Computed values

## Hf2TiS4Se2 (space group Cm)
N12 results
remark: doubtful
effective mass of electrons: 0.68 m0

## Ag2CuSnS4 (space group Fmm2)
DFT (LDA) results
DOS within ~0.4 eV of EF: 0.472 states/eV per atom

## LuTaC2 (space group R-3m)
DFT (r2SCAN) results
DOS within ~0.2 eV of EF: 0.138 states/eV per atom
orientationally averaged unscreened plasma frequency: 3.537 eV
bare in-plane plasma frequency ωp,ab: 3.507 eV
Drude ħω_p (c-axis component): 3.596 eV
⟨ρλ⟩ (orientational average): 27.00 10⁻¹⁶ Ω m²
ab-plane ρ × λ: 27.88 10⁻¹⁶ Ω m²

## tungsten monohydride (space group P63/mmc)
DFT (LDA) results
DOS within ~0.4 eV of EF: 0.367 states/eV per atom

## bismuth tungstate (space group Aea2), -1.5% uniaxial strain along [010]
DFT (r2SCAN) results
remark: doubtful: two programs disagree under PBEsol
shortest O nearest-neighbour distance: 1.793 Å

## VO2 (space group Fm-3m), on the lattice of CrO2
DFT-PBEsol results
theoretical bandgap: 0.00 eV
experiment: unstrained VO2 (monoclinic): band gap = 0.7 eV (semiconducting phase below 68 C)

## LiRuBi2O6 (space group R3)
rVV10 results
remark: not the ground state
ΔHf: -1.47 eV atom⁻¹

## tungsten dinitride (space group P-6m2), +1.2% biaxial strain in the (10-10) plane
DFT (r2SCAN) results
frequency of the lowest Γ-point optical mode (negative values denote imaginary frequencies): 545.3 cm-1
direction-averaged optical dielectric constant: 13.53
n_avg (long-wavelength limit, mean over directions): 3.679